Calculated properties

When B on Ga's site next to Sc on Ga's site in wurtzite GaN (P63mc) (charge +1, spin 1/2, about Cs symmetry, nucleus: Ga with 4 N at 1.92 to 2.03 Å, 5.22 Å from the atom with the most spin, mean of 2 alike) is calculated with PBEsol on HSE06 geometries, the e²qQ/h for ⁶⁹Ga is 20.1 MHz and the site spin magnetisation (Voronoi-cell integration) is 0.000 electrons.